Os₂PO₅ (I4₁/amd, #141); BLYP; DOS near EF (about ±0.4 eV) 0.115 states/eV per atom
Sr₄PdCuZn₂ (P-6m2, #187); HSE06; DOS near EF (about ±0.4 eV) 0.586 states/eV per atom
TaMo₂Si₃C₆ (P3m1, #156); LDA; DOS near EF (about ±0.4 eV) 0.432 states/eV per atom
Mg₂Sn₅S₅Se₂ (R3m, #160), (10-10)-plane biaxial strain: -2.4%; HISS; DOS near EF (about ±0.4 eV) 0.030 states/eV per atom
SrLaZn₂Si₂ (Pmma, #51); r2SCAN+rVV10; DOS near EF (about ±0.4 eV) 0.466 states/eV per atom
Fe₃MnPtNi₇ (Pmmm, #47); r2SCAN+rVV10; DOS near EF (about ±0.4 eV) 0.620 states/eV per atom; spin polarisation of the electronic states near the Fermi level -51.31 %; max. atomic spin moment ms 3.770 μB
In₃B₃N₄P₂ (Amm2, #38); vdW-DF-cx; DOS near EF (about ±0.4 eV) 0.179 states/eV per atom
AgMnTiS4 (Imma), -3% biaxial strain in the (001) plane; r2SCAN; DOS near EF (about ±0.4 eV) 0.181 states/eV per atom; max. atomic spin moment ms 3.774 μB; E_strain 8.517 meV per atom; average of the two in-plane principal stresses (tension taken as positive) -2.458 GPa
Co₂PtMn (Pmmm, #47); r2SCAN; DOS near EF (about ±0.4 eV) 0.913 states/eV per atom; max. atomic spin moment ms 3.815 μB
cadmium tin arsenide (Ama2, #40); LDA; DOS near EF (about ±0.4 eV) 0.144 states/eV per atom
MgPd₂O₃ (C2/m, #12); PBEsol; DOS near EF (about ±0.4 eV) 0.388 states/eV per atom
Sn₂PN₃ (P2₁, #4); LDA; DOS near EF (about ±0.4 eV) 0.162 states/eV per atom
MnGaSn (I4/mmm), no spin; WC; DOS near EF (about ±0.4 eV) 1.127 states/eV per atom
PtCoNi₂Si₈ (R-3m, #166), at a pressure of 6 GPa; HSE03; DOS near EF (about ±0.4 eV) 0.147 states/eV per atom
GePb8C3 (P3m1), +1% biaxial strain in the (0001) plane, other dimensions held; r2SCAN+rVV10; DOS near EF (about ±0.4 eV) 0.400 states/eV per atom; E_strain 1.364 meV per atom; average of the two in-plane principal stresses (tension taken as positive) 1.071 GPa
MoSn₃S₇Te (P3m1, #156); r2SCAN+rVV10; DOS near EF (about ±0.4 eV) 0.364 states/eV per atom